With MACE-MPA-0 (machine-learned potential), we obtain for AlGa3P4 (Amm2) an alloy formation enthalpy from the P42/mnm parent compounds AlP and GaP of -0.199 meV per atom.